## Mo(CH2CCH2)(ads) on Mo(321)
rev-vdW-DF2 results
remark: this method missed its lab check
energy of formation from Mo(s), CH4(g) and H2(g): 2.18 eV